Simulation summary

crystal & space group & system & functional & remark & result \\
\hline
monoclinic BaAgBiS3 & P2_1/m & - & r2SCAN & without LO-TO splitting & highest-frequency Γ mode without LO–TO splitting 261 cm-1 \\
tetragonal La2O2Te & I4/mmm & uniaxial [110] strain of +1.5% & r2SCAN & - & theoretical energy gap 2.41 eV \\
HfTiSe4 & P2/m & - & HSE06+D3(BJ) & - & theoretical minimum direct band gap 0.425 eV \\
rhombohedral MoPd4 & R-3m & - & RPA@r²SCAN & - & formation energy per atom -0.02 eV atom⁻¹ \\
trigonal InGaSTe & P-3m1 & ε_biax = -1.5% in the (0001) plane, all other strains zero & r²SCAN+D3(BJ) & - & mean nearest-neighbor separation 2.554 Å; shortest In nearest-neighbour distance 2.602 Å; maximum distance from In to its first-shell neighbors 2.759 Å \\
ScZrGe & P4/nmm & - & PET-OMAD-S (machine-learned potential) & - & formation energy per atom -0.75 eV atom⁻¹ \\
tetragonal AgAlGeO4 & I-4 & - & MACE-MPA-0 (machine-learned potential) & - & Voigt–Reuss–Hill shear modulus 25.58 GPa; Hill Young's modulus EH 67.21 GPa; single-crystal elastic constant C11 95.86 GPa; single-crystal elastic constant C12 37.83 GPa; single-crystal elastic constant C13 48.68 GPa; single-crystal elastic constant C33 79.18 GPa \\
orthorhombic RbAuO2 & Cmcm & - & r2SCAN & - & highest Γ-point phonon frequency of the simulation cell 605.0 cm-1 \\
orthorhombic InGa3As4 & Pmm2 & - & HSE06 & - & maximum distance from As to its first-shell neighbors 2.622 Å \\
tetragonal LiTaN2 & I-42d & - & r2SCAN & - & ε(0) 10.7 \\
orthorhombic CsNO2 & Amm2 & - & HSEsol & - & cell volume per atom 19.9 Å³ per atom \\
rhombohedral ZnAlPTe & R3m & - & LDA & - & cell volume per atom 23.3 Å³ per atom \\
tetragonal Ca3ZnN2O & P4/mmm & - & TM & - & cell volume per atom 15.3 Å³ per atom \\
tetragonal CaPdPtGa2 & I-4m2 & - & PBEsol & - & (ρλ)_ab 15.13 10⁻¹⁶ Ω m²; c-axis resistivity scaling figure of merit (ρ0λ) 12.37 10⁻¹⁶ Ω m²; ν_VRH 0.346; polycrystalline longitudinal elastic wave velocity vl 4.025 km s⁻¹; transverse sound velocity vt of the polycrystalline aggregate 1.952 km s⁻¹; Debye temperature ΘD from the average sound velocity 248.5 K \\
monoclinic Rb2GaScO4 & P2/m & - & HSE06 & - & lowest Γ-point phonon frequency excluding acoustic modes (imaginary reported as negative) 76.24 cm-1 \\
hexagonal Sc2CSb & P6_3/mmc & - & HSE06 & - & cell volume per atom 17.9 Å³ per atom \\